At the DFT (PBEsol) level, Ga on the Hg site in KHgAs [P6$_{3}$/mmc, hexagonal] (1 in 8) shows a substitution energy of 0.29 eV.

According to MACE-MPA-0+D3(BJ) (machine-learned potential), Ga on the Al site in MnFe$_{2}$Al [Immm, orthorhombic] (under +0.75% of biaxial strain in the (100) plane ({110} on the underlying cubic axes), 1 in 8) has a substitution energy of 0.56 eV.